When SiCl* on Ni-terminated δ-Ni<sub>2</sub>Si(100) (b < a < c) (1.05 nm² cell) is calculated with r2SCAN+rVV10//rev-vdW-DF2 (remark: not checked against measurements; at best metastable in rev-vdW-DF2), the adlayer energy of formation normalized per adsorbate, 11.5 adsorbates per nm², reference gases SiH<sub>4</sub>, HCl and H<sub>2</sub> is -1.31 eV. When an H atom (neighbours Ga at 1.65 Å (which has 3 O), In at 1.96 Å (3 O); nearest O at 2.78 and 2.80 Å) at an O vacancy holding one H (charge -1; as H on metal; the missing O was bonded to 2 In and 1 Ga; nearest metals Ga at 1.9 Å, In at 2.0 Å, In at 3.1 Å, Zn at 3.1 Å and In at 3.8 Å) in low-density amorphous InGaZnO<sub>4</sub> (4.75 g/cm³) is calculated with HSE06 on r2SCAN geometries (remark: such values missed their lab check, which had only other elements; a learned potential made the glass; it may ionize in a larger cell; metals trap two of the electrons, and in HSE06 such forms are almost never as stable as charge +1), the quadrupolar coupling C_Q(²H) is 0.057 MHz and the quadrupole asymmetry parameter η is 0.56. We ran RPBE//rev-vdW-DF2 on WO(CH<sub>3</sub>)Cl<sub>3</sub>* on W(110) (remark: the same calculation in rev-vdW-DF2 missed its lab check; some starts fell apart, so it may be short-lived) and found that its formation energy with W(s), CH<sub>4</sub>(g), HCl(g), H<sub>2</sub>O(g) and H<sub>2</sub>(g) as reference species is -2.26 eV. When the aqueous cleavage of the Sn-O bond of Sn(OH)2F-OSn(OH)3 (a cluster model of SnO2) by acid hydrolysis with H3O⁺ (3 further explicit waters, etchant at 1 mol/L, hydrolysis) is calculated with ωB97M-V/SMD//B3LYP-D4 (remark: this method missed its lab check; includes the metal's uptake of water; the metal may hold too few waters; forms with a further bridge, which can be much lower, were left out), the relative Gibbs energy of the pre-reactive complex (25 °C, separated reactants as zero) is -89.9 kJ mol⁻¹, the relative Gibbs free energy of the Sn–O cleavage TS at 25 °C (separated reactants = 0) is -44.4 kJ mol⁻¹ and the free energy of the product complex with respect to the isolated reactants at 25 °C is -78.6 kJ mol⁻¹. When a complex of a silicon-on-aluminum substitution and an aluminum-site vacancy in AlN (aluminum nitride) (in its lowest form at each charge) is calculated with r²SCAN (remark: not checked against measurements), the relaxation volume in charge state 0 is -0.3 Å3, the formation energy sensitivity to equibiaxial tensile strain in the (001) plane for the defect with charge 0, ∂E<sub>form</sub>/∂ε is -18 meV/%, the strain derivative of the defect formation energy for uniaxial stress along [100] (tensile strain positive), charge state 0, minimum over defect orientations is -35 meV/% and the dE_f/dε for uniaxial stress ∥ [100] (ε > 0 in tension, q = 0, max. over orientations) is 22 meV/%. We ran DD-PBE0 + transition-state theory with r2SCAN prefactors on H at an interstitial site in amorphous In-Ga-Zn oxide (In:Ga:Zn = 1:2:1 at. ratio) (171-atom sample no. 8) (remark: a learned potential made the glass; the activation energy is too high, to judge by measurements) and found that its Arrhenius E<sub>a</sub> of defect diffusivity D, charge +1, 100–400 °C is 1.69 eV and its log10 of the frequency factor D<sub>0</sub> for diffusion in cm²/s, charge +1, 100–400 °C is -0.8. We ran ωB97M-V//ωB97X-D3(BJ) on gaseous MnCpF (name: (cyclopentadienyl)fluoromanganese) (remark: spin-contaminated) and found that its energy of the optimised cation relative to the vertically ionised molecule is -0.23 eV. When the reaction Cl(g) → Cl(surface) on clean GaAs(110) surface after uptake of 8.9 Cl atoms/nm² (1.35 nm² cell) is calculated with rev-vdW-DF2//r2SCAN+rVV10 (remark: r2SCAN+rVV10 missed its lab check on metals; a rebuilt layer, which a real surface needn't reach), the mean energy change of the reaction on going from zero to this coverage is -3.06 eV. When bis(ethylbenzene)molybdenum adsorbed on a full inhibitor layer of ethanol (bound by EtOH → C2H5O* + ½ H2; 5.9 per nm²), less one molecule per cell, on clean Mo(110) surface (1.54 nm² cell) is calculated with r2SCAN+rVV10 (remark: not checked against measurements; the reference layer relaxed to a lower form), the molecular adsorption energy (negative if bound) is -0.80 eV. We ran DLPNO-CCSD(T)/CBS//B3LYP-D4 plus ωB97M-V/SMD solvation with no outer waters on the reaction [Hf(C<sub>2</sub>H<sub>5</sub>NO<sub>2</sub>)(OH)<sub>4</sub>(H<sub>2</sub>O)] + C<sub>2</sub>H<sub>5</sub>NO<sub>2</sub> ⇌ [Hf(C<sub>2</sub>H<sub>4</sub>NO<sub>2</sub>)<sub>2</sub>(OH)<sub>2</sub>(H<sub>2</sub>O)] + 2 H<sub>2</sub>O in aqueous solution (ligand, in any protonation state: glycinate) (remark: not checked against measurements, and ωB97M-V/SMD's mean absolute error on binding constants is 8.1 log units) and found that its logarithm of the equilibrium constant (log_10 K) at 25 °C is 7.4. We ran a mean-field microkinetic model on RPBE//rev-vdW-DF2 (worse than guessing on published processes) on Mo<sub>3</sub>Si-on-Mo<sub>3</sub>Si(110) thermal ALD (Si-terminated starting surface, MoF<sub>6</sub> pulse then SiH<sub>2</sub>I<sub>2</sub> pulse) (doses: 10 Pa for 2 s then 100 Pa for 10 s, with 5 s purges) (remark: this model missed its lab check; some by-products' volatility is assumed; saturation is unsure, as dense layers rebuild the surface; no growth of Mo3Si; that may be false, as this functional puts deposition too far uphill) and found that its net number of Mo atoms deposited per unit area per cycle at 100 °C is 0.021 atoms/nm² and its net number of Si atoms deposited per unit area per cycle at 100 °C is 0.042 atoms/nm². We ran ωB97X-D3(BJ) on gaseous Hf(NMe2)(OEt) (name: (dimethylamido)(ethoxo)hafnium) and found that its vibrational zero-point energy is 4.145 eV. When an N atom (bonded to 2 C and Sn; N-C 1.45 Å, N-Sn 2.04 Å) of intact adsorbed Sn(NMe2)4 on bare Si(100), with buckled dimers (p(2×2)) (coverage 0.85 per nm²) is calculated with r2SCAN on r2SCAN+rVV10 geometries (remark: at best metastable, as a reacted form is lower), the N Bader charge (ground state) is -1.31 e, the final-state partial charge on N from Bader analysis, including the charge of the core hole is -1.21 e and the adsorbate's uptake of Bader electrons in response to core ionisation (overstates the charge transfer) is 0.26. We ran r²SCAN on interstitial Ag in amorphous W<sub>4</sub>N (relaxed from the largest voids, mean over sites) (remark: this method missed its lab check; a learned potential made the glass; the glass settled further at some sites; single hops understate the barrier to diffusion) and found that its lowest barrier for a single hop is 2.47 eV and its E<sub>sol</sub> at the TS of the minimum-barrier hop (vs. bulk Ag) is 4.36 eV. We ran r²SCAN on an In atom (bonded to 5 O; 3.76 Å from the defect) at an O vacancy holding two H (charge 0; as two H on metals; the missing O was bonded to 3 In; nearest metals In at 2.0 Å, In at 2.2 Å, In at 2.5 Å, Zn at 2.6 Å and In at 3.6 Å) in amorphous In-Ga-Zn-O (In:Ga:Zn = 3:1:1) (remark: such values missed their lab check, which had only other elements; a learned potential made the glass) and found that its C_Q(¹¹⁵In) is 100 MHz and its quadrupole asymmetry parameter η is 0.86. When the reaction cyclo[CCCHCHCH]* → CCHCHCHC* on Si/Ti-terminated C54-TiSi2(131) (axes a < b < c) is calculated with rev-vdW-DF2 (remark: not checked against measurements), the reaction energy relative to isolated adsorbed species, without coadsorbate interactions is 0.48 eV.